First-principles data

We ran r2SCAN+U on monoclinic barium cobalt plutonium oxide BaCoPuO$_5$ [C2/c] and found that its per-atom electron population of the occupied Pu(5f) states is 4.7, its centre of gravity of the occupied Pu 5f states with respect to the top of the valence band is -2.07 eV, its per-atom electron population of the occupied O(2p) states is 4.8 and its centre of gravity of the occupied O 2p states with respect to the top of the valence band is -2.75 eV. When hexagonal Ni$_2$AsTe$_2$ [P6$_3$/mmc] is calculated with r2SCAN+rVV10, the per-atom electron population of the occupied Ni(3d) states is 8.8, the occupied Ni 3d band centre relative to E$_F$ is -2.47 eV, the per-atom electron population of the occupied As(4s) states is 1.8, the occupied As 4s band centre relative to E$_F$ is -11.62 eV, the per-atom electron population of the occupied As(4p) states is 3.6 and the occupied As 4p band centre relative to E$_F$ is -4.38 eV. When Cu8Ge [I4/mmm] is calculated with DFT (r2SCAN), the per-atom electron population of the occupied Cu(3d) states is 9.8, the occupied Cu 3d band centre relative to E$_F$ is -3.20 eV, the per-atom electron population of the occupied Ge(4s) states is 1.6, the occupied Ge 4s band centre relative to E$_F$ is -9.14 eV, the per-atom electron population of the occupied Ge(4p) states is 3.4 and the occupied Ge 4p band centre relative to E$_F$ is -4.47 eV. When orthorhombic Tb$_3$O$_8$Se$_2$Cl [Pnma] is calculated with DFT (r2SCAN), the per-atom electron population of the occupied Tb(5d) states is 1.2, the centre of gravity of the occupied Tb 5d states with respect to the top of the valence band is -2.73 eV, the per-atom electron population of the occupied Se(4p) states is 2.1, the centre of gravity of the occupied Se 4p states with respect to the top of the valence band is -4.98 eV, the per-atom electron population of the occupied Cl(3p) states is 5.5 and the centre of gravity of the occupied Cl 3p states with respect to the top of the valence band is -1.90 eV. We ran DFT (r2SCAN) on YbCo2Si2 [I4/mmm] and found that its per-atom electron population of the occupied Yb(5d) states is 2.2, its occupied Yb 5d band centre relative to E$_F$ is -4.11 eV, its per-atom electron population of the occupied Yb(4f) states is 13.6, its occupied Yb 4f band centre relative to E$_F$ is -0.74 eV, its per-atom electron population of the occupied Co(3d) states is 8.0 and its occupied Co 3d band centre relative to E$_F$ is -2.09 eV. When orthorhombic lithium europium arsenide LiEuAs [Pnma] is calculated with DFT (r2SCAN), the per-atom electron population of the occupied Eu(5d) states is 1.5, the per-atom electron population of the occupied Eu(4f) states is 6.9, the occupied Eu 4f band centre relative to E$_F$ is -0.33 eV, the per-atom electron population of the occupied As(4s) states is 1.5, the occupied As 4s band centre relative to E$_F$ is -10.74 eV and the per-atom electron population of the occupied As(4p) states is 4.1. When trigonal Ge$_3$Si$_2$O$_{25}$P$_6$ [P-31c] is calculated with DFT (r2SCAN), the per-atom electron population of the occupied Ge(4s) states is 0.6, the centre of gravity of the occupied Ge 4s states with respect to the top of the valence band is -9.75 eV, the per-atom electron population of the occupied Ge(4p) states is 1.0, the centre of gravity of the occupied Ge 4p states with respect to the top of the valence band is -6.55 eV, the per-atom electron population of the occupied Si(3p) states is 0.9 and the centre of gravity of the occupied Si 3p states with respect to the top of the valence band is -6.25 eV. When YScMg2 [P4/mmm] is calculated with DFT (r2SCAN), the per-atom electron population of the occupied Y(4d) states is 2.5, the occupied Y 4d band centre relative to E$_F$ is -1.07 eV, the per-atom electron population of the occupied Sc(3d) states is 2.0 and the occupied Sc 3d band centre relative to E$_F$ is -0.86 eV. When monoclinic CsC$_4$O$_3$SF$_9$ [P2$_1$] is calculated with r2SCAN+rVV10, the per-atom electron population of the occupied Cs(5p) states is 6.0, the centre of gravity of the occupied Cs 5p states with respect to the top of the valence band is -5.33 eV, the per-atom electron population of the occupied C(2p) states is 1.7, the centre of gravity of the occupied C 2p states with respect to the top of the valence band is -7.63 eV, the per-atom electron population of the occupied O(2p) states is 4.9 and the centre of gravity of the occupied O 2p states with respect to the top of the valence band is -2.44 eV. When monoclinic rubidium scandium sulfide Rb$_3$ScS$_3$ [C2/m] is calculated with r2SCAN+rVV10, the per-atom electron population of the occupied Rb(4p) states is 6.0, the centre of gravity of the occupied Rb 4p states with respect to the top of the valence band is -10.10 eV, the per-atom electron population of the occupied Sc(3d) states is 1.7, the per-atom electron population of the occupied S(3p) states is 5.1 and the centre of gravity of the occupied S 3p states with respect to the top of the valence band is -0.84 eV. We ran r2SCAN+rVV10 on C3H4BN2Cl3 [P-1] and found that its per-atom electron population of the occupied C(2p) states is 2.7, its centre of gravity of the occupied C 2p states with respect to the top of the valence band is -4.81 eV, its per-atom electron population of the occupied H(1s) states is 0.6, its centre of gravity of the occupied H 1s states with respect to the top of the valence band is -6.76 eV, its per-atom electron population of the occupied B(2p) states is 1.4 and its centre of gravity of the occupied B 2p states with respect to the top of the valence band is -4.53 eV. We ran r2SCAN+rVV10 on rhombohedral lanthanum yttrium scandium selenide La$_3$YSc$_3$Se$_8$ [R-3m] and found that its per-atom electron population of the occupied Se(4p) states is 4.6 and its occupied Se 4p band centre relative to E$_F$ is -4.42 eV. We ran r2SCAN+rVV10 on rhombohedral barium silver phosphide Ba$_2$AgP [R3m] and found that its per-atom electron population of the occupied Ba(5p) states is 6.0, its centre of gravity of the occupied Ba 5p states with respect to the top of the valence band is -12.70 eV, its per-atom electron population of the occupied Ag(4d) states is 9.9, its centre of gravity of the occupied Ag 4d states with respect to the top of the valence band is -3.80 eV, its per-atom electron population of the occupied P(3p) states is 4.9 and its centre of gravity of the occupied P 3p states with respect to the top of the valence band is -0.39 eV. We ran DFT (r2SCAN) on CuMg7O8 [P4/mmm] and found that its per-atom electron population of the occupied Cu(3d) states is 9.3, its occupied Cu 3d band centre relative to E$_F$ is -2.81 eV, its per-atom electron population of the occupied O(2p) states is 5.5 and its occupied O 2p band centre relative to E$_F$ is -4.08 eV. When orthorhombic intermetallic CaMgPtGa [Cmc2$_1$] is calculated with DFT (r2SCAN), the per-atom electron population of the occupied Pt(5d) states is 9.3, the occupied Pt 5d band centre relative to E$_F$ is -3.48 eV, the per-atom electron population of the occupied Ga(4s) states is 1.5, the occupied Ga 4s band centre relative to E$_F$ is -6.36 eV, the per-atom electron population of the occupied Ga(4p) states is 3.0 and the occupied Ga 4p band centre relative to E$_F$ is -2.49 eV. When hexagonal intermetallic BaCo$_2$Ga$_9$ [P6/mmm] is calculated with DFT (r2SCAN), the per-atom electron population of the occupied Ba(5p) states is 5.9, the occupied Ba 5p band centre relative to E$_F$ is -14.06 eV, the per-atom electron population of the occupied Co(3d) states is 8.0, the occupied Co 3d band centre relative to E$_F$ is -2.04 eV, the per-atom electron population of the occupied Ga(4s) states is 1.1 and the occupied Ga 4s band centre relative to E$_F$ is -6.39 eV. When cubic intermetallic Hf$_2$FeRh [Fm-3m] is calculated with DFT (r2SCAN), the per-atom electron population of the occupied Hf(5d) states is 3.0, the occupied Hf 5d band centre relative to E$_F$ is -2.76 eV, the per-atom electron population of the occupied Fe(3d) states is 6.9, the occupied Fe 3d band centre relative to E$_F$ is -1.72 eV, the per-atom electron population of the occupied Rh(4d) states is 8.2 and the occupied Rh 4d band centre relative to E$_F$ is -3.58 eV. We ran DFT (r2SCAN) on Rb3Nb3O6(BO3)2 [P31m] and found that its per-atom electron population of the occupied Rb(4p) states is 6.0, its centre of gravity of the occupied Rb 4p states with respect to the top of the valence band is -8.42 eV, its per-atom electron population of the occupied Nb(4d) states is 2.6, its centre of gravity of the occupied Nb 4d states with respect to the top of the valence band is -3.48 eV, its per-atom electron population of the occupied B(2p) states is 1.1 and its centre of gravity of the occupied B 2p states with respect to the top of the valence band is -4.26 eV. When tetragonal intermetallic ScZr$_2$Ag [P4mm] is calculated with DFT (r2SCAN), the per-atom electron population of the occupied Sc(3d) states is 1.8, the occupied Sc 3d band centre relative to E$_F$ is -1.20 eV, the per-atom electron population of the occupied Zr(4d) states is 3.1, the occupied Zr 4d band centre relative to E$_F$ is -1.37 eV, the per-atom electron population of the occupied Ag(4d) states is 9.7 and the occupied Ag 4d band centre relative to E$_F$ is -5.35 eV. We ran r2SCAN+rVV10 on CaSn2Sb2 [Cmcm] and found that its per-atom electron population of the occupied Sb(5p) states is 3.7 and its occupied Sb 5p band centre relative to E$_F$ is -2.59 eV. When triclinic C$_{10}$H$_9$N$_3$O$_2$ [P-1] is calculated with r2SCAN+rVV10, the per-atom electron population of the occupied C(2p) states is 2.8, the centre of gravity of the occupied C 2p states with respect to the top of the valence band is -4.85 eV, the per-atom electron population of the occupied H(1s) states is 0.7, the centre of gravity of the occupied H 1s states with respect to the top of the valence band is -5.78 eV, the per-atom electron population of the occupied O(2p) states is 4.4 and the centre of gravity of the occupied O 2p states with respect to the top of the valence band is -3.82 eV. When tetragonal intermetallic Nb$_2$RuAu [I4/mmm] is calculated with DFT (r2SCAN), the per-atom electron population of the occupied Nb(4d) states is 4.2, the occupied Nb 4d band centre relative to E$_F$ is -2.33 eV, the per-atom electron population of the occupied Ru(4d) states is 7.3, the occupied Ru 4d band centre relative to E$_F$ is -2.40 eV, the per-atom electron population of the occupied Au(5d) states is 9.4 and the occupied Au 5d band centre relative to E$_F$ is -5.78 eV. When orthorhombic U$_2$CoC$_2$H [Immm] is calculated with DFT (r2SCAN), the per-atom electron population of the occupied U(6d) states is 2.7, the per-atom electron population of the occupied U(5f) states is 2.7, the occupied U 5f band centre relative to E$_F$ is -0.95 eV, the per-atom electron population of the occupied Co(3d) states is 7.7, the occupied Co 3d band centre relative to E$_F$ is -2.40 eV and the per-atom electron population of the occupied C(2p) states is 3.0. When BaSnSb [P-6m2] is calculated with r2SCAN+rVV10, the per-atom electron population of the occupied Ba(5p) states is 6.0, the occupied Ba 5p band centre relative to E$_F$ is -14.18 eV, the per-atom electron population of the occupied Sn(5s) states is 1.7, the occupied Sn 5s band centre relative to E$_F$ is -6.92 eV, the per-atom electron population of the occupied Sn(5p) states is 2.9 and the occupied Sn 5p band centre relative to E$_F$ is -2.61 eV.